DFT results

- bare Cu(111), reaction Ru(acac)2(CO)2 → Ru(acac)(CO)2* + acac* (Ru(acac)2(CO)2 = bis(acetylacetonato)dicarbonylruthenium) at a full inhibitor layer of aniline (bound by aniline → C6H6N* + ½ H2; 5.4 per nm²), less one molecule per cell,, 1.48 nm² cell: r²SCAN+rVV10 (remark: a surface atom is drawn up, over an unknown barrier; an unconfirmed saddle; the inhibitors move aside, over an unknown barrier) Bader charge of the reacting Cu atom at the transition state 0.69 e, Bader charge of the reacting Ru atom at the transition state 1.16 e
- clean Ru(0001), reaction Cu(dmap)2 → Cu(dmap)* + dmap* (Cu(dmap)2 = bis(1-dimethylamino-2-propoxo)copper), 1.57 nm² cell: r²SCAN+rVV10 Bader charge of the reacting Cu atom at the transition state 0.60 e, Bader charge of the reacting O atom at the transition state -1.10 e, Bader charge of the reacting N atom at the transition state -1.04 e